formula & case & functional & remark & log10 of the uptake rate on Ru(0001) over that on AlN (150 °C) & log10 of the uptake rate on Ru(0001) over that on AlN (250 °C) & log10 of the uptake rate on Ru(0001) over that on AlN (350 °C) \\
\hline
bare Ru(0001) surface relative to the AlN(0001) surface with NH$_{2}$ on three quarters of its outermost Al atoms and NH$_{3}$ on the remainder & initial uptake of tricarbonyl(trimethylenemethane)ruthenium after the inhibitor acetylacetone (enol) (100 Pa; a full layer wherever it stays), gas-phase precursor at a pressure of 10 Pa & transition-state theory on rev-vdW-DF2//r2SCAN+rVV10 (no better than guessing on published processes) & this method missed its lab check on sticking probabilities; first steps on ideal surfaces, not a film's selectivity; this approach missed its lab check on selectivity; uptake on AlN may be too low; uptake on Ru(0001) is rough & 9.0 & 7.1 & 5.8 \\